First-principles data

compound; symmetry; case; theory; result
α-silicon nitride; -; substitutional Pd on the Si site (Pd_Si) (site 1 of 2), site fraction 1/12; PET-OMat-S (machine-learned potential); substitution energy E_sub 7.81 eV
Sn₅SiN₈; Pm, No. 6; -; r2SCAN; E_mix (ref. Si₃N₄ and Sn₃N₄, both P63/m) 79.42 meV per atom
Ge2TeSe; P4/mmm; -; r²SCAN+rVV10; "ρ 6.069 g/cm³; average nearest-neighbor distance 2.886 Å; average distance from Te to its 6 nearest neighbors 2.887 Å; average distance from Se to its 6 nearest neighbors 2.887 Å"
Cs₆K₄AgAuBi₄; C2/m, No. 12; -; PBEsol; V/N 41.8 Å³/atom